Simulation summary

Task: estimate the r2SCAN result for the (10-10) surface of NiSn (P63/mmc) (no spin).
Answer: surface energy 1.27 J/m2

Q: What does r2SCAN give for tetragonal AlSbO4 (#109)?
A: The net moment is 0.00 μB/atom.

Task: estimate the r2SCAN result for orthorhombic MgSe2 (#58).
Answer: volume 23.2 Å³/atom

Task: estimate the r2SCAN result for tetragonal NaCu2AsSe4 (#121).
Answer: calculated band gap 0.45 eV